Computed values

Crystal & Functional & Remark & Result \\
\hline
amorphous Si93Li7 oxide & r²SCAN+rVV10 & a learned potential made the glass & density ρ 2.231 g/cc; Young's modulus 68.6 GPa; mean cationic coordination number ⟨CN⟩ 3.98; avg. bond length 1.646 Å; formation energy -2.95 eV per atom \\
a-Te0.45Ge0.21S0.21As0.13 & r²SCAN with HSE06's shift & a learned potential made the glass & index of refraction at 1550 nm 3.648 \\
amorphous zirconium hafnium oxynitride (Zr0.58Hf0.42O0.959N0.694) & r²SCAN with HSE06's shift & a learned potential made the glass & theoretical band gap energy by the Tauc method 3.21 eV; index of refraction at 633 nm 2.500 \\
amorphous Al71Si22Hf7 oxide & r²SCAN+rVV10 & a learned potential made the glass & density ρ 3.535 g/cc; Young's modulus 137 GPa; mean cationic coordination number ⟨CN⟩ 4.61; avg. bond length 1.805 Å; formation energy -3.18 eV per atom \\
a-Ge0.4Se0.31As0.29 & r²SCAN+rVV10 & a learned potential made the glass & density ρ 4.878 g/cc; Young's modulus 37.5 GPa; mean coordination number 3.10; avg. bond length 2.464 Å; formation energy -0.0296 eV per atom \\
a-Te0.592Se0.208Ga0.13Si0.07 & r²SCAN+D3 & a learned potential made the glass & formation energy -0.128 eV per atom \\
a-Si0.81B0.11Sr0.08Ox & r2SCAN & a learned potential made the glass & low-frequency dielectric constant 4.68 \\
a-Ti0.54Si0.46Ox & r²SCAN with HSE06's shift & a learned potential made the glass & theoretical band gap energy by the Tauc method 4.42 eV; index of refraction at 633 nm 1.875 \\
a-Zr0.53Si0.3Al0.17O1.92 & r2SCAN & a learned potential made the glass & low-frequency dielectric constant 13.9 \\
a-Ti0.71La0.18Nb0.11O1.97 & r2SCAN & a learned potential made the glass & low-frequency dielectric constant 29.9 \\
amorphous Ta59Sr18Zr18Si5 oxide & r²SCAN with HSE06's shift & a learned potential made the glass & theoretical band gap energy by the Tauc method 4.87 eV; index of refraction at 633 nm 2.012 \\
amorphous Ti61Ta39 oxide & r²SCAN with HSE06's shift & a learned potential made the glass & theoretical band gap energy by the Tauc method 4.15 eV; index of refraction at 633 nm 2.294 \\
a-Hf0.5Zr0.42Ge0.08Ox & r2SCAN & a learned potential made the glass & low-frequency dielectric constant 20.2 \\
amorphous Pb40Bi35Ga25 oxide & r2SCAN & a learned potential made the glass & low-frequency dielectric constant 21.2 \\
amorphous aluminum silicon oxynitride (Al0.64Si0.36O1.307N0.249) & r2SCAN & a learned potential made the glass & low-frequency dielectric constant 7.49 \\
a-Ti0.43Al0.28Hf0.15Si0.14O1.86 & r²SCAN with HSE06's shift & a learned potential made the glass & theoretical band gap energy by the Tauc method 4.27 eV; index of refraction at 633 nm 2.007 \\
a-Al0.5Si0.26La0.24O1.63 & HSE06 & a learned potential made the glass & theoretical bandgap with tail states 5.54 eV \\
a-B0.7Al0.3Ox & r²SCAN+rVV10 & a learned potential made the glass & density ρ 2.195 g/cc; Young's modulus 45.9 GPa; mean cationic coordination number ⟨CN⟩ 3.47; avg. bond length 1.531 Å; formation energy -2.70 eV per atom \\
a-Zr0.8Hf0.12Ta0.08Ox & r2SCAN & a learned potential made the glass & low-frequency dielectric constant 23.3 \\
a-Ge0.4Se0.39Si0.21 & r2SCAN & a learned potential made the glass & low-frequency dielectric constant 14.4 \\
a-Si-Se (50 at.% Se, balance Si) & r2SCAN & a learned potential made the glass & low-frequency dielectric constant 8.25 \\
a-Al0.94Ti0.06Ox & r²SCAN+rVV10 & a learned potential made the glass & density ρ 3.252 g/cc; Young's modulus 157 GPa; mean cationic coordination number ⟨CN⟩ 4.69; avg. bond length 1.820 Å; formation energy -3.23 eV per atom \\
a-In0.53Al0.21Zn0.16Sn0.1O1.47 & r²SCAN+rVV10 & a learned potential made the glass & density ρ 6.044 g/cc; Young's modulus 113 GPa; mean cationic coordination number ⟨CN⟩ 5.24; avg. bond length 2.062 Å; formation energy -2.04 eV per atom \\
amorphous silicon magnesium zirconium oxynitride (Si0.58Mg0.37Zr0.05O1.145N0.323) & r²SCAN with HSE06's shift & a learned potential made the glass & theoretical band gap energy by the Tauc method 4.58 eV; index of refraction at 633 nm 1.715 \\
a-Zr0.36Nb0.35Ti0.29O2.17 & r²SCAN with HSE06's shift & a learned potential made the glass & theoretical band gap energy by the Tauc method 4.17 eV; index of refraction at 633 nm 2.254 \\
a-Al0.73Hf0.27O1.64 & r²SCAN with HSE06's shift & a learned potential made the glass & theoretical band gap energy by the Tauc method 5.82 eV; index of refraction at 633 nm 1.814 \\
a-InZnOx (In:Zn = 51:49) & r²SCAN+rVV10 & a learned potential made the glass & density ρ 6.246 g/cc; Young's modulus 99.0 GPa; mean cationic coordination number ⟨CN⟩ 4.83; avg. bond length 2.087 Å; formation energy -1.66 eV per atom \\
amorphous Ge29Al21Te50 oxide & r2SCAN & a learned potential made the glass & low-frequency dielectric constant 12.5 \\
a-Sn0.75Hf0.25Ox & r²SCAN+rVV10 & a learned potential made the glass & density ρ 7.189 g/cc; Young's modulus 127 GPa; mean cationic coordination number ⟨CN⟩ 6.00; avg. bond length 2.078 Å; formation energy -2.22 eV per atom \\
a-Al0.7Hf0.23Nb0.07O1.68 & r²SCAN+rVV10 & a learned potential made the glass & density ρ 5.205 g/cc; Young's modulus 156 GPa; mean cationic coordination number ⟨CN⟩ 5.18; avg. bond length 1.915 Å; formation energy -3.32 eV per atom \\
a-Ge0.43Se0.23Te0.22In0.12 & r²SCAN with HSE06's shift & a learned potential made the glass; this method failed a lab check: Tauc gap, between like materials & theoretical band gap energy by the Tauc method 0.334 eV \\
amorphous silicon aluminum boron oxynitride (Al/(Si+Al+B) = 0.17, B/(Si+Al+B) = 0.17, N/(N+O) = 0.32) & r²SCAN with HSE06's shift & a learned potential made the glass & theoretical band gap energy by the Tauc method 5.67 eV; index of refraction at 633 nm 1.644 \\